Calculated properties

MgScZrIr in F-43m, (110) slab, 4.7 Å film / SevenNet-l3i5+D3(BJ) (machine-learned potential) / E_surf 1.11 J/m^2